DFT results

1. heavily boron-doped ZnO (P63mc, 2.78% of the zinc replaced, 1.2×10²¹ dopant atoms/cm³), periodic array of neutral dopants, at the undoped r2SCAN lattice, no spin-orbit coupling: LAK on r2SCAN geometries (remark: not checked against measurements) v_doped/v_undoped (band velocity at the Fermi surface, supercell folding corrected) 0.98, band-unfolding weight on the Fermi surface 94 %, B character of the band at the Fermi surface 0.6 %, Fermi-surface band character from the original atom on the dopant site, before substitution 1.2 %
2. K adatom on freestanding monolayer 1T-ZrS2: DFT-HSE06 favored charge state with the Fermi energy at the gap centre 1 e, highest stable charge state 1 e, minimum stable charge state 0.00 e
3. Cl⁺ fragment ion production via e⁻ + BaCl2 → BaCl + Cl⁺ + 2e⁻ in the gas phase: B2GP-PLYP-D3(BJ)//ωB97X-D3(BJ) (remark: not checked against measurements) thermochemical threshold Eth(0 K) 17.75 eV
4. gas-phase reaction SiCl(CH3)3 + SiH(OSiH3)3 → SiH(CH3)3 + SiCl(OSiH3)3, second reactant: a molecular model of a hydride; surface modeled: silica: ωB97X-D3(BJ) length of the newly formed Si–H bond in the first product 1.49 angstrom, first-product Mayer bond order for the newly created Si–H bond 0.94, Hirshfeld atomic charge of silicon in product 1 0.36 e, newly formed Si–Cl bond distance in product 2 2.06 angstrom, Mayer bond index for the Si-Cl bond formed in the second product 1.12, q(Si) (Hirshfeld, reaction site, second product) 0.57 e
5. zinc-blende AlAs (F-43m), Ti-for-Al substitution, with the pure elements as reservoirs: rev-vdW-DF2 with HSE06 band edges (remark: not checked against measurements) formation energy with the Fermi level at midgap 1.00 eV, preferred defect charge q with the electron chemical potential at mid-gap 1 e
6. a-In-Zn-O (cation ratio In:Zn = 5:1), In atom (bonded to 5 O at 2.07 to 2.27 Å) (the higher in coupling of 2 such), defect-free, quenched sample 2: r2SCAN with semicore states (remark: such values missed their lab check, which had only other elements; a learned potential made the glass) C_Q (e²qQ/h) of ¹¹⁵In 302 MHz
7. a-In–Ga–Zn–O with cation ratio In:Ga:Zn = 1:2:1, defect-free: r2SCAN ΔSCF (remark: such values missed their lab check; a learned potential made the glass) change in the mean binding-energy difference O 1s less In 3d (relative to crystalline In2O3, highest of 4 quenched samples) 0.20 eV, 1σ dispersion over 4 quenched configurations of the change in the site-averaged BE difference, O 1s minus In 3d 0.06 eV, change in the mean binding-energy difference O 1s less Zn 2p (relative to crystalline ZnO, mean over 4 quenched samples) -0.26 eV, change in the mean binding-energy difference O 1s less Zn 2p (relative to crystalline ZnO, lowest of 4 quenched samples) -0.36 eV, change in the mean binding-energy difference O 1s less Zn 2p (relative to crystalline ZnO, highest of 4 quenched samples) -0.18 eV, 1σ dispersion over 4 quenched configurations of the change in the site-averaged BE difference, O 1s minus Zn 2p 0.08 eV
8. Si-I, H–Au complex (H_i–Au_Si), charge 0, spin 1, about Cs symmetry, nucleus: Au with 1 H at 1.71 Å and 4 Si at 2.36 to 2.55 Å, part of the defect and with the most spin: r2SCAN on HSE06 geometries (remark: the ground state is unsure) Voronoi spin population of the atom 0.290 electrons
9. amorphous In-Ga-Zn oxide (In:Ga:Zn = 1:1:2), O atom (bonded to 2 In and 2 Zn; 3.66 Å from the defect) at an O vacancy (charge 0; the missing O was bonded to 3 In and 1 Zn; nearest metals In at 1.8 Å, Zn at 1.8 Å, In at 2.2 Å, In at 2.9 Å and Zn at 3.7 Å): HSE06 on r2SCAN geometries (remark: such values missed their lab check; a learned potential made the glass) ¹⁷O quadrupolar coupling constant C_Q 2.25 MHz
10. adsorbate-free Pt(111) surface, ordered monolayer of the thiol C6H6S (R-SH → RS* + ½ H2, R = phenyl): BEEF-vdW on rev-vdW-DF2 geometries (remark: not checked against measurements; a small difference, which magnifies errors) grafting energy per additional molecule between grafting densities of 3.75 and 4.28 nm⁻² (negative = favourable) 0.1 eV, grafting energy per additional molecule between grafting densities of 4.28 and 5.00 nm⁻² (negative = favourable) 0.2 eV
11. aqueous reaction between the OH⁻ anion and Si(OH)3-F that breaks the Si–F bond, 3 further explicit waters, etchant at 1 mol/L, associative path: ωB97M-V/SMD//B3LYP-D4 (remark: this method missed its lab check) Δ‡G at 25 °C (greatest increase from the reactants or any preceding local minimum) 47.8 kJ mol⁻¹, per-bond log10 TST rate (rate in s⁻¹) for 1 M etchant at T = 25 °C 4.4, Eyring log(k2/M⁻¹ s⁻¹) per bond at 25 °C and infinite dilution 8.7
12. isolated system of one neutral nitrogen atom and one neutral iodine atom, lowest electronic state found, relative to the separate atoms: scalar-relativistic MP2 (remark: not checked against measurements) pair interaction energy at an interatomic distance of 1.3 Å 13.50 eV, pair interaction energy at an interatomic distance of 1.4 Å 6.756 eV, pair interaction energy at an interatomic distance of 1.5 Å 2.747 eV, pair interaction energy at an interatomic distance of 1.6 Å 0.451 eV, pair interaction energy at an interatomic distance of 1.8 Å -1.414 eV, pair interaction energy at an interatomic distance of 2 Å -1.611 eV
13. free-standing (111) slab of monoclinic (P21/c) ZrO2 with 5 cation layers, with 4 × (O replaced by NH) on each face per 49 Å² cell: r2SCAN+rVV10 (remark: the same calculation in HSE06 missed its lab check; sensitive to the arrangement of H; the k-mesh can miss a band edge) E_vac − E_VBM(bulk) averaged over both surfaces 5.60 eV
14. 4H-SiC, Li at an interstitial site, 4H polytype, charge +1, no free-carrier scattering, 1e20 defects/cm³: PBEsol (partly with r2SCAN force constants) + T-matrix and Boltzmann transport (remark: the same calculation in r2SCAN missed its lab check on dopants that give free carriers; the defect's scattering is probably a little low) in-plane (⊥ c) lattice thermal conductivity at 300 K 362 W m⁻¹ K⁻¹, lattice thermal conductivity along the c axis at 300 K 312 W m⁻¹ K⁻¹
15. Si0.5Ge0.5(100), with OH on each dimer's Si and H on its Ge, on alternate sides of the row, recoil ejection of H from the surface, kick along the outward normal to the H atom, which has 1 H-O bond to the surface and is outermost, 1.22 nm² cell at 0 K: r2SCAN molecular dynamics (remark: not checked against measurements) recoil energy threshold 5.10 eV, ratio of threshold recoil energy to frozen-atom removal energy 1.15
16. the gas-phase reaction [Ge(NH2)2]2 → 2 Ge(NH2)2: a collision-limit estimate on r2SCAN-D4//PBE0-D3(BJ) (remark: not checked against measurements) common logarithm of an upper bound on the high-pressure-limit rate constant in s⁻¹ at 200 °C 10.4, common logarithm of an upper bound on the high-pressure-limit rate constant in s⁻¹ at 300 °C 11.9, common logarithm of an upper bound on the high-pressure-limit rate constant in s⁻¹ at 400 °C 13.0
17. wurtzite GaN (P63mc), interstitial N, charge +1, spin 1, about Cs symmetry, nucleus: Ga with 4 N at 1.90 to 1.96 Å, 1.96 Å from the atom with the most spin: DFT-HSE06 (remark: the isotropic part lacks core polarization) smallest-magnitude principal value of the ⁶⁹Ga hyperfine tensor 38.8 MHz, intermediate-magnitude principal value of the ⁶⁹Ga hyperfine tensor 39.3 MHz, gallium-69 hyperfine parameter along the principal axis of strongest coupling 73.6 MHz
18. gas-phase dissociative ionization e⁻ + Ir(C5Me5)(CO)2 → Ir(CO)2⁺ + C5Me5 + 2 e⁻: ωB97M-V//ωB97X-D3(BJ) (remark: not checked against measurements; a ground state's spin is unsure) thermochemical threshold Eth(0 K) 12.55 eV
19. acetic acid adsorbed on hydroxylated hexagonal La2O3(0001), with 10.0 OH per nm², coverage 0.83 per nm², reacted: split into C2H3O2 (on La) and H (on O), 1 O-H bond opened: rev-vdW-DF2//r2SCAN+rVV10 (remark: not checked against measurements; one of several forms of this termination; the surface is metastable, as it has a lower form; other products may be lower) reaction energy for chemisorption from the gas, with reaction at the surface (negative = exothermic) -1.79 eV
20. isolated system of one neutral argon atom and one neutral copper atom, lowest electronic state found, spin-unrestricted: scalar-relativistic r2SCAN twice the total spin projection (2S_z) at 0.5 Å 1, twice the total spin projection (2S_z) at 0.6 Å 1, twice the total spin projection (2S_z) at 0.7 Å 1, twice the total spin projection (2S_z) at 0.8 Å 1, twice the total spin projection (2S_z) at 0.9 Å 1, twice the total spin projection (2S_z) at 1 Å 1
21. monoclinic HfO2 (P21/c) alloyed with Ce at 6.25% of the metal sites, clamped to the polar phase's (111) plane at +3% biaxial strain, in its own lowest orientation, one quasi-random Hf30Ce2O64 cell: r2SCAN+rVV10 (remark: not checked against measurements) ΔE relative to the polar Pca2_1 film -42.9 meV per formula unit
22. Ta(NtBu)(NEt2)3 adsorbed on hydroxylated monoclinic HfO2(-111), with 2.3 terminal OH and 2.3 bridging OH per nm², coverage 0.57 per nm², intact: r2SCAN+rVV10 (remark: not checked against measurements; at best metastable, as a reacted form is lower in r2SCAN+rVV10) energy of adsorption, negative when adsorption is favorable -1.57 eV
23. I-doped Ir(111) (one substitutional dopant, site 4.4 Å below the surface): rev-vdW-DF2 (remark: this method missed its lab check on pure metals) incorporation energy of I in place of Ir (I supplied by gaseous HI minus ½ H2, displaced atom going to crystalline Ir) 4.27 eV
24. gaseous BH2F: PBE0-D3(BJ) R(B-H) 1.20 angstrom, R(B-F) 1.32 angstrom